Calculated properties

* unsupported 6-cation-layer HfO2 (110) slab cleaved from the tetragonal P42/nmc phase, 2 adsorbed NH3 per face per 26 Å² surface unit cell, indices based on a 3.6 × 3.6 × 5.2 Å unit cell: r²SCAN+rVV10 (remark: not checked against measurements; it may have no barrier to the lower form; sensitive to the arrangement of H; only metastable; the k-mesh can miss a band edge) EA (bulk band edge, mean of both faces) 0.36 eV